| compound | symmetry | system | method | remark | result |
|---|---|---|---|---|---|
| isolated B atom on suspended pristine monolayer h-BN | - | - | RPBE-D3(0) on r2SCAN+rVV10 geometries | r2SCAN+rVV10 missed the one such barrier measured; bonds of the sheet break open; changing places with one of the sheet's atoms may be far easier; partly strain, at r2SCAN+rVV10's lattice constant | transition-state energy for permeation relative to the free atom 1.02 eV |
| C2H4 adsorbed on Si(100)-(2×1), with one NH2 and one H on each dimer, and every NH2 on the same side of the row | - | coverage 0.85 per nm², reacted: 2 of its C on 1 Si, inserted into a surface bond, and in the surface 1 Si-Si bond opened | r2SCAN+rVV10 | not checked against measurements; other products may be lower | energy of reactive adsorption from the gas phase, negative for exothermic adsorption -1.33 eV |
| isolated neutral Li–Rh diatomic system | - | lowest electronic state found, spin-unrestricted | scalar-relativistic r2SCAN | - | ⟨S**2⟩ at r = 0.8 Å 0.00; ⟨S**2⟩ at r = 0.9 Å 0.00; ⟨S**2⟩ at r = 1 Å 0.00; ⟨S**2⟩ at r = 1.1 Å 0.00; ⟨S**2⟩ at r = 1.2 Å 0.00; ⟨S**2⟩ at r = 1.3 Å 0.00 |
| gas-phase reaction [AlMe2F]2 → 2 AlMe2F | - | - | r2SCAN-D4//PBE0-D3(BJ) | - | dissociation enthalpy (T = 298 K) 189.6 kJ mol⁻¹ |
| AlI3 on the Al/Sc-terminated (111) surface of Al3Sc | - | - | detailed balance with unit sticking on RPBE//rev-vdW-DF2 | the same calculation in rev-vdW-DF2 missed its lab check on binding energies | desorption rate constant at 200 °C, log10(k/s⁻¹) 4.0; desorption rate constant at 300 °C, log10(k/s⁻¹) 6.1; desorption rate constant at 400 °C, log10(k/s⁻¹) 7.6 |
| gas-phase dissociative ionization e⁻ + GaH2Et → GaHEt + H⁺ + 2 e⁻ | - | - | PBE0-D3(BJ)//ωB97X-D3(BJ) | not checked against measurements | thermodynamic energy threshold E_thr at 0 K 16.90 eV |
| 3C-carborundum | F-43m | Ni_Si, charge +2, no free-carrier scattering, 1e20 defects/cm³ | r2SCAN + T-matrix and Boltzmann transport | this method missed its lab check on dopants that give free carriers; the defect's scattering is probably a little low | average defect scattering rate of 2 THz phonons from the force-constant difference alone 0.15 ns⁻¹; average defect scattering rate of 3 THz phonons from the force-constant difference alone 0.80 ns⁻¹; average defect scattering rate of 4 THz phonons from the force-constant difference alone 2.5 ns⁻¹; average defect scattering rate of 6 THz phonons from the force-constant difference alone 11 ns⁻¹; average defect scattering rate of 8 THz phonons from the force-constant difference alone 65 ns⁻¹; average defect scattering rate of 12 THz phonons from the force-constant difference alone 67 ns⁻¹ |
| amorphous Al2O3 on amorphous InGaZn4O7 | - | O atom (bonded to 1 H at 0.96 Å, 2 Zn at 1.97 to 2.08 Å and 1 In at 2.22 Å; bonded to the added H; 2.9 Å into the amorphous InGaZn4O7 from the interface) at Al on Zn's site with added H (charge +2; 2.2 Å into the amorphous InGaZn4O7 from the interface) in a stack | HSE06 | one small model of the interface; includes a wider rearrangement of the stack | net charge on O from ground-state IAO population analysis -0.97 e |
| c-CH(CH2CH3)CH2CH2CH2CH2/Mo(110) | - | - | optB88-vdW//rev-vdW-DF2 | the same calculation in rev-vdW-DF2 missed its lab check | E_ad (negative = bound) -0.87 eV; reaction energy of formation from gaseous CH4 and gaseous H2 3.79 eV |
| Te_Mo in free-standing monolayer 2H-MoTe2 | - | - | rev-vdW-DF2 | such values missed their lab check | acceptor ionization energy (0/-1) 0.65 eV; E_c − ε(0/-1) 0.45 eV; (0/-1) charge transition level relative to the vacuum level -4.43 eV; ε(-1/-2) − E_v 1.46 eV; E_c − ε(-1/-2) -0.35 eV; (-1/-2) charge transition level relative to the vacuum level -3.62 eV |
| aqueous cleavage of the Si-Si bond of SiH3-SiH3 (a cluster model of silicon) by water (helped by F⁻) | - | 3 further explicit waters, etchant at 1 mol/L, direct path with no adduct | LC-ωPBE-D3(BJ)/SMD//B3LYP-D4 | this method missed its lab check | relative Gibbs energy of the pre-reactive complex (25 °C, separated reactants as zero) 30.3 kJ mol⁻¹; G(intermediate) − G(separated reactants) at 25 °C (bond broken, new group on the center) 106.0 kJ mol⁻¹; ΔG‡ of TS2 (3 H transfers) measured from the separated reactants at 25 °C 106.8 kJ mol⁻¹; G(product complex) − G(separated reactants) at 25 °C -43.6 kJ mol⁻¹ |
| N on O's site in amorphous Ga-Zn oxide (Ga:Zn = 5:1) | - | at an O site originally bonded to Ga at 1.79 Å, Ga at 1.88 Å, Ga at 1.91 Å | HSE06 (relaxed in HSE06) | a learned potential made the glass; not checked against measurements, and a related check on crystals missed; the RPA puts such levels lower in energy; one site in one model | E_c − ε(+1/-1) 1.87 eV |
| tetragonal barium metatitanate | P4mm | Cu_Ba | HSE06 | the perfect host is probably unstable at 0 K; this method missed its lab check | highest thermodynamically stable charge state 1 e; minimum stable charge q_min -1 e |
| formation of Cl⁺ and CI3 by cleavage of the rearranged molecular ion CClI3⁺ in the gas phase | - | - | ωB97M-V//ωB97X-D3(BJ) | not checked against measurements | dissociation energy at 0 K 6.74 eV |
| Pb on S's site in free-standing monolayer 2H-MoS2 | - | - | r2SCAN+rVV10 | such values missed their lab check | acceptor ionization energy (0/-1) 1.46 eV; E_c − ε(0/-1) 0.31 eV; (0/-1) charge transition level relative to the vacuum level -4.70 eV; ε(-1/-2) − E_v 2.39 eV; E_c − ε(-1/-2) -0.62 eV; (-1/-2) charge transition level relative to the vacuum level -3.77 eV |
| a 2-atom Mo cluster on chlorinated monoclinic HfO2(-111), with 2.3 terminal Cl and 6.9 bridging Cl per nm² | - | lowest form found, including any reaction with the surface | r2SCAN+rVV10 | may include a change of the surface itself; it reacts with the surface, and a lower structure may well be missing | smallest Mo-Mo separation within the cluster 2.20 Å; d_min to surface O 2.21 Å; overall charge state of the cluster from Bader charge analysis 1.76 e; net Hirshfeld spin moment of the cluster 0.0 μB; adhesion energy from a single-point free-cluster reference at the supported geometry (positive if bound) 3.41 eV |
| Hf7P4 | C2/m | - | r2SCAN+rVV10//rev-vdW-DF2 | not checked against measurements | formation energy (from solid Hf and black phosphorus) -1.19 eV per atom |
| electron-impact cracking of ZrF3(NH2) gas to ZrF2(NH2)⁺ + F + 2e⁻ | - | - | ωB97M-V//ωB97X-D3(BJ) | not checked against measurements | thermodynamic energy threshold E_thr at 0 K 13.72 eV |
| a-InGaZnO (In:Ga:Zn = 3:1:2) | - | In atom (bonded to 4 O; 3.01 Å from the defect) at an O vacancy holding one H (charge -1; as H on metal; the missing O was bonded to 3 In; nearest metals In at 1.5 Å, In at 2.2 Å, Ga at 2.5 Å, In at 2.7 Å and In at 3.5 Å) | HSE06 on r2SCAN geometries | such values missed their lab check, which had only other elements; a learned potential made the glass; it may ionize in a larger cell; metals trap two of the electrons, and in HSE06 such forms are almost never as stable as charge +1; includes a lasting rearrangement of the glass | ¹¹⁵In NQCC (C_Q) 254 MHz |
| clean Si(001)-2×1 terminated by a monolayer of As | - | neutral Ge atom on Si's site, 2.36 nm² cell | r2SCAN+rVV10 | - | average Ge–host bond length for Ge in the second atomic layer 2.45 Å; mean length of the Ge atom's bonds to the host (in the third atomic layer (between the dimer rows)) 2.42 Å; mean length of the Ge atom's bonds to the host (in the third atomic layer (under a dimer row)) 2.35 Å; mean length of the Ge atom's bonds to the host (in the fourth atomic layer (between the dimer rows)) 2.42 Å; mean length of the Ge atom's bonds to the host (in the fourth atomic layer (under a dimer row)) 2.37 Å; average bond length between a Ge atom in the sixth atomic layer and its host neighbors 2.39 Å |
| trigonal tantalum heminitride | P-3m1 | Ta lattice sites left vacant at random, 6.1 per 100 lattice sites, or 9% of the Ta sites | r2SCAN on PBEsol geometries | - | approximate Ta share of the projected DOS at the Fermi level 93 %; approximate N share of the projected DOS at the Fermi level 7 % |
| hydroxylated WZ ZnO(10-10) (per nm²: 3.0 terminal OH, 3.0 μ-OH, 3.0 H2O) | - | band of the Zn-O stretch of OH bonded to Zn (mixed with the torsion of OH bonded to Zn; 4 modes per cell), 1.3 nm² cell | PBEsol | - | average length of the stretching bonds 1.946 Å |
| gas-phase reaction SnCl2(NCMe) → SnCl2 + MeCN | - | NCMe: acetonitrile | ωB97M-V//PBE0-D3(BJ) | not checked against measurements | BDE at 298 K 57.8 kJ mol⁻¹; Gibbs free energy of reaction at 298 K and 1 bar 21 kJ mol⁻¹; Gibbs free energy of reaction at 500 K and 1 bar -7 kJ mol⁻¹; Gibbs free energy of reaction at 700 K and 1 bar -35 kJ mol⁻¹ |
| amorphous In-Ga-Zn oxide (In:Ga:Zn = 1:3:2) | - | O atom (neighbours Ga at 1.95 Å (which has 4 O), Zn at 2.01 Å (4 O), Zn at 2.11 Å (4 O), In at 2.21 Å (6 O); 2.56 Å from the defect) at interstitial H (charge 0; as H on metal; nearest metals Zn at 1.6 Å, Ga at 2.5 Å, Zn at 2.8 Å, Ga at 3.0 Å and In at 3.2 Å) | HSE06 on r2SCAN geometries | a learned potential made the glass; the structure isn't a minimum in HSE06; this form is never the stable one in HSE06 | A_iso(¹⁷O) -51.0 MHz; smallest-magnitude principal value of the ¹⁷O hyperfine tensor -27.0 MHz; principal ¹⁷O hyperfine coupling constant of intermediate magnitude -27.0 MHz; principal ¹⁷O hyperfine coupling constant of largest magnitude -99.0 MHz |
| outward diffusion of O at the ferromagnetic Ni(111) surface | - | 2.1 O atoms/nm², from its most stable site 2.15 to 4.3 Å deep to that up to 2.15 Å deep | BEEF-vdW + harmonic transition-state theory on rescaled rev-vdW-DF2 geometries and vibrations | - | log₁₀ k (T = 200 °C, k in s⁻¹) 0.4; log₁₀ k (T = 300 °C, k in s⁻¹) 2.6; log₁₀ k (T = 400 °C, k in s⁻¹) 4.1 |
| MoS2/α-In2Se3 heterostructure (monolayer on polar monolayer) | - | √7×√7 on 2×2 cells, rotated by 19°, the polar layer strained to fit | r2SCAN+rVV10 | not checked against measurements | biaxial strain of the α-In2Se3 layer 4.16 %; magnitude of the electrostatic potential step across a lone α-In2Se3 layer on this lattice 1.273 V; ε_biax(MoS2 layer) 0.00 % |
| antipolar o-ZrO2 (Pbca) with Ce substituted at 6.25% of the cation sites | - | clamped to the polar phase's (001) plane at -2% biaxial strain, in its own lowest orientation, one quasi-random Zr30Ce2O64 cell | LDA | not checked against measurements | calculated band gap (counting any defect levels) 2.31 eV |
| alpha-quartz silicon(IV) oxide | - | Ir_Si, in its lowest form at each charge | r²SCAN | the supercell may bias an open shell's anisotropy; not checked against measurements | dE_f/dε for biaxial strain in the (001) plane, tension positive, q = 0 -101 meV/%; lowest slope of formation energy vs. tensile strain among defect orientations, uniaxial stress along [100], charge 0 -62 meV/%; maximum ∂E_form/∂ε over orientations, uniaxial tension along [100] with lateral relaxation, charge state 0 -6 meV/% |
| clean (100) surface of TiN | - | reaction [C2H5O]* + HfCl4 → Cl* + [C2H5O]HfCl3 at a full inhibitor layer of ethanol (bound by EtOH → C2H5O* + ½ H2; 6.7 per nm²), less one molecule per cell,, 1.78 nm² cell, gas at 10 Pa | transition-state theory on r2SCAN+rVV10 | not checked against measurements; in the adsorbed product the ligand only bridges to the surface; with estimated vibrations | E_a,des of the gaseous product at 250 °C (Arrhenius) 1.59 eV; log10 of the pre-exponential factor for product desorption in s⁻¹ at 250 °C 18.7; log10 of the desorption rate constant of the gaseous product in s⁻¹ at 250 °C 3.4 |
| an extra Rh atom in amorphous Si3N4 | - | mean over cells' lowest sites | HSE06 on r2SCAN geometries | not checked against measurements; a learned potential made the glass; the guest binds to a flaw of the glass in some cells; charge or spin leaves the guest in some cells; an electronic state is unsure | ε(+3/+2) − E_v 0.44 eV |
| bare (0001) face of ruthenium | - | reaction RuO4 → RuO3* + O* at a full inhibitor layer of hexafluoroacetylacetone (enol) (bound by Hhfac → C5HO2F6* + ½ H2; 2.5 per nm²), less one molecule per cell,, 1.57 nm² cell, gas at 10 Pa | transition-state theory on optB88-vdW//r2SCAN+rVV10 | not checked against measurements; from a constrained structure, not a true saddle; the inhibitors move aside, over an unknown barrier; with estimated vibrations | log10 of the net turnover frequency in s⁻¹ at 150 °C, neglecting competing reactions 4.1; log10 of the net turnover frequency in s⁻¹ at 250 °C, neglecting competing reactions 3.7; log10 of the net turnover frequency in s⁻¹ at 350 °C, neglecting competing reactions 3.3 |
| electron-impact fragmentation of GaHF2 gas into the cation GaF2⁺ and the atomic anion H⁻ | - | - | PBE0-D3(BJ)//ωB97X-D3(BJ) | not checked against measurements | thermodynamic energy threshold E_thr at 0 K 11.97 eV |